* α-quartz SiO₂ (P3₂21, #154), complex formed by boron incorporated on the silicon sublattice and hafnium incorporated on the silicon sublattice, defect charge of -1: r2SCAN net Bader charge of one oxygen atom located 3.2 Å from the centre of the defect -1.46 e, net Bader charge of one silicon atom located 3.2 Å from the centre of the defect 3.22 e, net Bader charge of one silicon atom located 3.5 Å from the centre of the defect 3.22 e, net Bader charge of one silicon atom located 3.7 Å from the centre of the defect 3.22 e, net Bader charge of one silicon atom located 3.8 Å from the centre of the defect 3.22 e, net Bader charge of one silicon atom located 4.1 Å from the centre of the defect 3.22 e